At the PET-OMat-S (machine-learned potential) level, the (111) surface of L12 Fe3Ni (Pm-3m) (8.0 Å film) shows a surface energy σ of 2.2 J/m².

According to r2SCAN+rVV10, TiIr2(100) (Cmmm) (7.7 Å film) (remark: doubtful: it includes the strain energy of another functional's geometry) has a surface energy σ of 3.5 J/m².

According to vdW-DF, VNbO4(100) (P-42_1m) (4.7 Å film) (remark: doubtful: it includes the strain energy of another functional's geometry) has a surface energy σ of 1.1 J/m².

According to r2SCAN+SOC, SrAg3Ga(100) (I4mm) (7.0 Å film) has a surface energy σ of 0.8 J/m².

According to DFT-r2SCAN, MgSnPAs(010) (Cc) (12.7 Å film) has a surface energy σ of 0.7 J/m².

At the optB88-vdW level, Zr2TaMoC4(11-20) (R3m) (4.8 Å film) (remark: doubtful: it includes the strain energy of another functional's geometry) shows a surface energy σ of 3.3 J/m².

According to r2SCAN+SOC, Pd6Sb2P(10-10) (P-62m) (6.0 Å film) (remark: doubtful: it includes the strain energy of another functional's geometry) has a surface energy σ of 0.8 J/m².

At the DFT (LDA) level, the (010) surface of BaAg (Pnma) (9.7 Å film) (remark: doubtful: it includes the strain energy of another functional's geometry) shows a surface energy σ of 0.6 J/m².

According to DFT-r2SCAN, Co4Ga3Ge(110) (P4/mmm) (10.0 Å film) (remark: doubtful) has a surface energy σ of 1.3 J/m².

At the DFT-PBEsol level, the (110) surface of YRhPdIn (F-43m) (4.7 Å film) shows a surface energy σ of 1.1 J/m².

At the r2SCAN+rVV10 level, the (100) surface of Nb2Mo (I4/mmm) (8.0 Å film) (remark: doubtful: it includes the strain energy of another functional's geometry) shows a surface energy σ of 3.2 J/m².

According to DFT-PBEsol, Ti2WNi(110) (P4/mmm) (8.8 Å film) has a surface energy σ of 2.5 J/m².

According to r2SCAN+D3(BJ)-ATM, Ag2SiAs2(110) (I-42d) (7.2 Å film) (remark: doubtful: it includes the strain energy of another functional's geometry) has a surface energy σ of 0.7 J/m².

At the DFT-PBEsol level, Gd2S3-type scandium oxide(100) (5.6 Å film) shows a surface energy σ of 0.8 J/m².

According to DFT-PBEsol, Ta2WGe6(001) (C222) (13.4 Å film) has a surface energy σ of 1.8 J/m².

According to PET-OMat-S (machine-learned potential), the (010) surface of SrZnSn2 (P21/m) (13.5 Å film) has a surface energy σ of 0.5 J/m².